Simulation summary

## Sm3Re2O9 in P-1
r²SCAN shifted to the HSE06 gap results
refractive index at 589 nm (at 28° from b): 2.24
refractive index at 589 nm (at 36° from c): 2.57
refractive index at 589 nm (at 57° from c): 2.86

## hexagonal BaMg₂In₃ in P6₃/mmc
r²SCAN results
colour CIELAB (L*): 86
colour CIELAB (a*): 0.00
colour CIELAB (b*): 3
colour CIELAB (C*): 3